Calculated properties

ScHfIrPtSb2 [Pmm2], gap: HSE06, wavelength: 248, period: 100, width: 30, height: 150 | Meep, on r²SCAN+rVV10 with the gap of HSE06 | wire-grid extinction ratio at 248 nm 42.2 dB | wire-grid transmittance at 248 nm 40 %
Al2O5Rb4 [P2_1/c, No. 14] | DFT (r2SCAN) | calculated band gap 3.21 eV
Ba3Ti3H2O7 [P4/mmm] | DFT (r2SCAN) | bulk modulus 137 GPa
Ni3O8Pd [R-3m, No. 166] | DFT (r2SCAN) | shear modulus 66 GPa | Young's modulus 166 GPa
Al4MgP6Si [I2_12_12_1, No. 24] | DFT (r2SCAN) | density 2.33 g/cm³ | energy above competing phases 22 meV/atom | cohesive energy 4.08 eV/atom
Rh2SnY2 [P4/mbm, No. 127] | DFT (r2SCAN) | volume 21.0 Å³/atom
Be2Sc2Se [P-6m2, No. 187] | DFT (PBEsol) | energy of formation -0.71 eV/atom
InGaPb2 [P2/c] | a learned potential, harmonic, on a structure that the potential relaxed and DFT didn't | lowest optical phonon at Γ (negative if imaginary) by a learned potential -6 cm⁻¹ | highest phonon at Γ without the LO shift by a learned potential 185 cm⁻¹ | lowest phonon among the waves that double the cell (negative if imaginary) by a learned potential -7 cm⁻¹ | top of the phonon spectrum by a learned potential 187 cm⁻¹
Bi2CaF10Sr6 (103) surface [I4/mmm, No. 139] | DFT (r2SCAN) | surface energy 0.58 J/m2
BaO6PbTi2 [Amm2, No. 38] | DFT (r2SCAN) | energy of formation -2.97 eV/atom
Ni3O7Rb2 [P-1, No. 2] | r²SCAN+U+rVV10 | energy of formation -1.02 eV/atom
Ag2ZnSnTe4 [I-4], temperature: 300 | Boltzmann equation in PET-MAD, on a structure that the potential relaxed and DFT didn't | share of the lattice thermal conductivity that is tunnelling between modes at 300 K by the Boltzmann equation in a learned potential 3.95 % | share of the heat-carrying phonons' scattering that is by four-phonon collisions at 300 K by the Boltzmann equation in a learned potential 20.9 % | free path beyond which half of the heat is carried at 300 K by the Boltzmann equation in a learned potential 96.2 nm | lattice thermal conductivity along a at 300 K by the Boltzmann equation in a learned potential 1.94 W/(m K) | lattice thermal conductivity along b at 300 K by the Boltzmann equation in a learned potential 1.94 W/(m K) | lattice thermal conductivity along c at 300 K by the Boltzmann equation in a learned potential 1.91 W/(m K)